First-principles data

1. non-crystalline Si20.1Ca9.3Ge5.2Zn2.6O62.7: r²SCAN with HSE06's shift (remark: a learned potential made the glass) calculated Tauc gap 5.37 eV, refractive index at 633 nm 1.621
2. amorphous InSnOx (In:Sn = 80:20): r²SCAN+rVV10 (remark: a learned potential made the glass) density 6.799 g/cm³, Young's modulus 106 GPa, mean coordination of the cations 5.68, mean bond length 2.139 Å, formation energy -1.77 eV/atom